DFT results

With r2SCAN+rVV10, we obtain for a polar o-phase (Pca21) Hf0.5Zr0.5O2 (001) film with 6 layers of metal ions and vacuum on both sides (polar axis c, Hf and Zr in alternate planes, with 1 × (OH⁻ added on the positive face and H⁺ added on the negative face) per 26 Å² cell) (remark: not checked against measurements) a σ_surf along the 5.04 Å cell vector (tension-positive convention) of 2.11 N/m, a tension-positive surface stress at right angles to the cell's 5.04 Å side of -0.56 N/m and an unsigned shear surface stress along the cell's 5.04 Å side of 2.49 N/m. With r2SCAN+rVV10, we obtain for a free-standing (112) film of 16 cation layers cut from tetragonal (P42/nmc) HfO2 (indexed on a 3.6 × 3.6 × 5.2 Å cell, bare, held to its symmetry) (remark: not checked against measurements; keeps its phase only while its symmetry is held) a σ_surf along the 5.04 Å cell vector (tension-positive convention) of -3.50 N/m, a tension-positive surface stress at right angles to the cell's 5.04 Å side of 4.10 N/m and an unsigned shear surface stress along the cell's 5.04 Å side of 0.02 N/m.